DFT results

We ran r2SCAN ΔSCF on r2SCAN+rVV10 geometries on a B atom (bonded to 3 F, and to N of the surface) of intact adsorbed BF3 on AlN(0001), with NH2 on three in four of the top Al atoms and NH3 on the rest (coverage 1.00 per nm²) (remark: not checked against measurements; the slab has an unscreened polarization field) and found that its B 1s core-level shift with respect to B bound to 3 F atoms in gaseous BF₃ is -5.30 eV, its initial-state contribution to the B 1s core-level shift relative to B bonded to 3 F in gas-phase BF₃ is -2.71 eV and its B 1s BE shift due to final-state effects, referenced to B with 3 bonded F neighbors in BF₃ vapor is -2.59 eV.
When a pair made of a B-on-Si substitution and a B-on-Si substitution in 4H-SiC (4H polytype, charge 0, on the Si site with 4 C at 1.89 to 1.90 Å, atom: B with 4 C at 1.60 to 1.98 Å, part of the defect) is calculated with PBEsol ΔSCF on r2SCAN geometries (remark: such values missed their lab check, which had only other elements), the B 1s core-level binding energy shift relative to substitutional B on the Si site in charge state -1 is 0.40 eV.
When a B atom (bonded to 3 H, and to 2 Si of the surface) of intact adsorbed BH3 on clean (100) surface of silicon with p(2×2) ordering of buckled dimers (areal coverage of 0.85 per square nanometer) is calculated with HSE06 ΔSCF on r2SCAN+rVV10 geometries (remark: not checked against measurements; partly dissociated, with a bond stretched by over 18%), the B 1s core-level shift with respect to B bound to 3 H atoms in gaseous BH₃ is -4.32 eV.
When a C-on-As substitution in cubic BAs (charge -1, atom: B with 1 C at 1.73 Å and 3 As at 2.14 Å, 1.7 Å from the defect) is calculated with HSE06 ΔSCF on r2SCAN geometries (remark: such values missed their lab check, which had only other elements), the B 1s core-level shift (CLS) referenced to the ideal bulk crystal is -0.11 eV.
We ran r2SCAN ΔSCF on r2SCAN+rVV10 geometries on a B atom (bonded to 3 C, and to 2 Ru of the surface) of intact adsorbed BMe3 on RuAl(110) (clean surface) (areal coverage of 1.00 per square nanometer) (remark: not checked against measurements) and found that its core-level B 1s binding-energy shift (relative to B bonded to 3 C in gaseous BMe3, after adding the adsorbate-free surface's work function) is -2.66 eV, its initial-state part of the B 1s shift (relative to B bonded to 3 C in gaseous BMe3, after adding the adsorbate-free surface's work function) is 0.99 eV and its final-state (screening) part of the B 1s shift (relative to B bonded to 3 C in gaseous BMe3, after adding the adsorbate-free surface's work function) is -3.65 eV.
When a B atom (bonded to 3 H, and to O of the surface) of intact adsorbed BH3 on hydroxyl-covered (0001) face of alpha-Al₂O₃ bearing 15.3 bridged OH groups per square nanometre (areal coverage of 0.73 per square nanometer) is calculated with r2SCAN ΔSCF on r2SCAN+rVV10 geometries (remark: not checked against measurements), the B 1s core-level shift with respect to B bound to 3 H atoms in gaseous BH₃ is -4.57 eV, the initial-state contribution to the B 1s core-level shift relative to B bonded to 3 H in gas-phase BH₃ is -2.09 eV and the B 1s BE shift due to final-state effects, referenced to B with 3 bonded H neighbors in BH₃ vapor is -2.48 eV.
We ran r2SCAN ΔSCF on r2SCAN+rVV10 geometries on a B atom (in BCl2; bonded to 2 Cl, and to 3 Ru of the surface) of reacted BCl3 (split into BCl2 (on Ru) and Cl (on Ru)) on pristine Ru(0001) (areal coverage of 0.99 per square nanometer) (remark: not checked against measurements; other products may be lower) and found that its work-function-corrected B 1s binding energy shift vs. B with 3 bonded Cl neighbours in BCl₃ vapour (Φ of the adsorbate-free surface added) is -4.90 eV, its initial-state B 1s binding energy shift (vs. B bound to 3 Cl in gaseous BCl₃, work function of the adsorbate-free surface added) is -1.33 eV and its screening contribution ΔE_scr to the B 1s XPS shift from B with 3 Cl nearest neighbours in BCl₃ vapour, after adding the surface's pre-adsorption work function is -3.57 eV.
We ran r2SCAN ΔSCF on r2SCAN+rVV10 geometries on a B atom (in BCl2; bonded to 2 Cl, and to C of the surface) of reacted BCl3 (split into CH3BCl2 (with CH3 from the slab, with no bond to the surface) and Cl (on Si)) on α-cristobalite SiO₂(101) slab terminated by 2.4 Me3SiO and 2.4 OH groups per nm² of surface (areal coverage of 0.61 per square nanometer) (remark: not checked against measurements; one of several forms of this termination; other products may be lower; less sure, as electrons probably drifted into a level that the hole pulls down) and found that its B 1s core-level shift with respect to B bound to 3 Cl atoms in gaseous BCl₃ is -2.65 eV and its B 1s BE shift due to final-state effects, referenced to B with 3 bonded Cl neighbors in BCl₃ vapor is -0.54 eV.
When a pair made of a vacancy on the B sublattice and a vacancy on the N sublattice in h-BN (at the measured lattice, charge 0, atom: B with 2 N at 1.44 to 1.49 Å and 1 B at 1.94 Å, 1.3 Å from the defect) is calculated with r2SCAN ΔSCF (remark: such values missed their lab check, which had only other elements), the B 1s core-level shift (CLS) referenced to the ideal bulk crystal is -0.28 eV, the initial-state contribution to the B 1s core-level shift relative to the perfect crystal is 0.26 eV and the core-hole screening component of the boron 1s XPS chemical shift vs. the defect-free crystal is -0.54 eV.
We ran HSE06 ΔSCF on r2SCAN geometries on a pair made of a B-on-Si substitution and a P-on-Si substitution in sinoite (Si₂N₂O) (charge 0, atom: B with 3 N at 1.48 to 1.49 Å, part of the defect) (remark: such values missed their lab check, which had only other elements) and found that its B 1s core-level binding energy shift relative to substitutional B on the Si site in charge state -1 is 0.36 eV.
We ran HSE06 ΔSCF on r2SCAN+rVV10 geometries on a B atom (in BClH2N; bonded to N and Cl, and to N of the surface) of the adsorbed product of the step N-BCl2* + NH3 → N-BCl(NH2)* + HCl (earlier: BCl3 binds at N-H and loses Cl as HCl) on (0001) face of beta-Si₃N₄ bearing 6.0 NH₂ and 6.0 NH species per square nanometre (areal coverage of 0.67 per square nanometer) (remark: not checked against measurements; the product may have lower forms) and found that its B 1s core-level shift with respect to B bound to 3 Cl atoms in gaseous BCl₃ is -4.87 eV.
We ran PBEsol ΔSCF on r2SCAN+rVV10 geometries on a B atom (bonded to 3 Cl, and to O of the surface) of intact adsorbed BCl3 on TiN(111) slab capped by a complete O plane in place of the next N plane, with one O–H bond per three capping O atoms (areal coverage of 1.08 per square nanometer) (remark: not checked against measurements; an idealized termination) and found that its work-function-corrected B 1s binding energy shift vs. B with 3 bonded Cl neighbours in BCl₃ vapour (Φ of the adsorbate-free surface added) is -3.37 eV.
We ran HSE06 ΔSCF on r2SCAN geometries on a pair made of a substitutional B atom and a substitutional Si atom in Ge (at the measured lattice, charge -1, atom: B with 1 Si at 2.08 Å and 3 Ge at 2.15 to 2.16 Å, part of the defect) (remark: such values missed their lab check, which had only other elements; one k-point can split like atoms by about 0.3 eV) and found that its B 1s core-level binding energy shift relative to substitutional B on the Ge site in charge state -1 is -0.09 eV.
When a B atom (bonded to 3 F, and to Si of the surface) of intact adsorbed BF3 on clean (001) face of TiSi₂ in the C54 structure (areal coverage of 0.64 per square nanometer) is calculated with PBEsol ΔSCF on r2SCAN+rVV10 geometries (remark: not checked against measurements; the thin slab distorts; the surface is metastable, as it has a lower form), the work-function-corrected B 1s binding energy shift vs. B with 3 bonded F neighbours in BF₃ vapour (Φ of the adsorbate-free surface added) is -6.33 eV.
When a B-on-As substitution in GaAs (charge -2, atom: B with 4 Ga at 2.08 Å, part of the defect) is calculated with r2SCAN ΔSCF (remark: such values missed their lab check, which had only other elements; one k-point can split like atoms by about 0.3 eV), the B 1s core-level binding energy shift relative to substitutional B on the Ga site in charge state 0 is -3.26 eV, the initial-state contribution to the B 1s core-level shift relative to substitutional B on the Ga site in charge state 0 is -3.14 eV and the core-hole screening contribution to the B 1s binding-energy shift with respect to substitutional B_Ga with charge 0 is -0.12 eV.
We ran r2SCAN ΔSCF on r2SCAN+rVV10 geometries on a B atom (in C2H6B; bonded to 2 C, and to 3 Ir of the surface) of reacted BMe3 (split into C2H6B (on Ir) and CH3 (on Ir)) on pristine Ir(111) (areal coverage of 0.98 per square nanometer) (remark: not checked against measurements; other products may be lower) and found that its core-level B 1s binding-energy shift (relative to B bonded to 3 C in gaseous BMe3, after adding the adsorbate-free surface's work function) is -1.97 eV, its initial-state part of the B 1s shift (relative to B bonded to 3 C in gaseous BMe3, after adding the adsorbate-free surface's work function) is 2.09 eV and its final-state (screening) part of the B 1s shift (relative to B bonded to 3 C in gaseous BMe3, after adding the adsorbate-free surface's work function) is -4.06 eV.
When a B atom (in BCl2; bonded to 2 Cl, and to O of the surface) of reacted BCl3 (split into BCl2 (on O and Zn) and Cl (on Ga)) on pristine surface of amorphous InGaZnO₄ (areal coverage of 0.86 per square nanometer) is calculated with HSE06 ΔSCF on r2SCAN+rVV10 geometries (remark: not checked against measurements; one small patch, and a learned potential made the glass; other products may be lower), the B 1s core-level shift with respect to B bound to 3 Cl atoms in gaseous BCl₃ is -1.00 eV.
When a pair made of a B-on-Ga substitution and a F-on-N substitution in GaN (charge +2, atom: B with 3 N at 1.52 to 1.53 Å, part of the defect) is calculated with r2SCAN ΔSCF (remark: such values missed their lab check, which had only other elements), the B 1s core-level binding energy shift relative to substitutional B on the Ga site in charge state 0 is 0.69 eV, the initial-state contribution to the B 1s core-level shift relative to substitutional B on the Ga site in charge state 0 is 0.63 eV and the core-hole screening contribution to the B 1s binding-energy shift with respect to substitutional B_Ga with charge 0 is 0.06 eV.
When a B atom (in B2H6; bonded to 3 H, and to O of the surface) of reacted B2H6 (rearranged) on OH-terminated m-HfO₂(1̄11) (terminal OH: 2.3 nm⁻², bridging OH: 2.3 nm⁻²) (areal coverage of 0.76 per square nanometer) is calculated with r2SCAN ΔSCF on r2SCAN+rVV10 geometries (remark: not checked against measurements; other products may be lower), the B 1s binding energy shift relative to B bonded to 4 H and B in gas-phase B₂H₆ is -1.18 eV, the initial-state contribution to the B 1s core-level shift relative to B bonded to 4 H and B in gas-phase B₂H₆ is 0.57 eV and the relaxation contribution to the B 1s chemical shift, referenced to boron bonded to 4 H and one B in the free B₂H₆ molecule is -1.75 eV.